Relaxed structures from a DFT study of the aqueous cleavage of the Si-Si bond of Si(SiH3)(OH)2-SiH3 (a cluster model of silicon) by HF; 2 further explicit waters

They can include metastable forms and fragments. Learned potentials proposed many of the starting structures.

The reactants' complex (1 F, 13 H, 4 O and 3 Si atoms, singlet), relaxed in B3LYP-D4 in a continuum of water:
21
pbc="F F F"
O -1.37 -0.699 0.597
Si 0.275 -0.993 0.415
O 0.654 -1.348 -1.149
Si 1.269 1.027 1.106
Si 0.883 -2.881 1.681
F -1.414 2.32 -2.191
O 0.727 0.731 -2.832
O -2.49 1.65 -0.137
H -1.997 -1.434 0.499
H -0.014 1.335 -2.609
H 2.746 0.934 0.961
H 0.783 2.169 0.288
H 0.953 1.299 2.534
H 0.157 -4.088 1.201
H 0.552 -2.667 3.115
H 2.345 -3.129 1.565
H -2.109 0.785 0.17
H 1.53 1.253 -2.679
H 0.685 -0.592 -1.8
H -1.858 2.044 -1.311
H -2.308 2.285 0.575

The products' complex (1 F, 13 H, 4 O and 3 Si atoms, singlet), relaxed in B3LYP-D4 in a continuum of water:
21
pbc="F F F"
O 1.448 -0.036 1.339
Si 1.652 0.505 -0.181
O 0.278 1.004 -0.897
Si 2.721 -1.084 -1.515
Si -1.753 -1.816 -0.798
F 2.643 1.803 -0.085
O -1.823 1.978 0.5
O -0.75 0.636 2.672
H -2.658 1.622 0.155
H -2.626 -0.636 -0.587
H 2.907 -0.557 -2.892
H 4.053 -1.418 -0.945
H 1.9 -2.32 -1.578
H -1.091 -1.722 -2.121
H -2.585 -3.046 -0.757
H -0.731 -1.886 0.272
H 0.64 0.216 1.876
H -0.579 1.244 3.408
H -1.942 2.941 0.527
H -0.478 1.401 -0.391
H -1.224 1.172 1.996

An intermediate (1 F, 13 H, 4 O and 3 Si atoms, singlet), relaxed in B3LYP-D4 in a continuum of water:
21
pbc="F F F"
O 0.884 0.904 -0.004
Si 0.201 -0.595 -0.688
O 0.104 -1.317 0.885
Si 2.076 -1.152 -2.007
Si -1.705 0.524 -1.502
F -0.557 -2.1 -1.34
O -0.429 2.198 1.866
O -0.738 -0.045 2.881
H 1.781 0.822 0.356
H -0.366 -0.622 2.083
H 1.756 -0.995 -3.457
H 2.485 -2.575 -1.82
H 3.287 -0.316 -1.75
H -1.762 1.989 -1.225
H -1.822 0.365 -2.981
H -2.945 -0.071 -0.921
H -0.263 -2.215 0.857
H -1.251 2.576 1.515
H 0.066 1.816 1.074
H -0.662 0.964 2.538
H -0.14 -0.156 3.642

An intermediate (1 F, 13 H, 4 O and 3 Si atoms, singlet), relaxed in B3LYP-D4 in a continuum of water:
21
pbc="F F F"
O -0.253 -0.323 1.129
Si -0.089 1.188 -0.221
O 0.452 2.04 1.123
Si 1.503 -0.014 -1.477
Si -2.4 1.006 -0.64
F 0.034 2.552 -1.288
O -1.144 -2.597 0.024
O 2.069 -0.765 2.389
H -0.575 -1.186 0.746
H 0.702 2.952 0.914
H 1.836 -1.362 -0.94
H 1.016 -0.198 -2.873
H 2.772 0.766 -1.558
H -3.06 2.304 -0.319
H -3.103 -0.059 0.124
H -2.63 0.745 -2.089
H 0.597 -0.516 1.616
H -2.109 -2.562 -0.077
H -0.808 -2.712 -0.88
H 2.547 0.077 2.444
H 2.644 -1.337 1.855
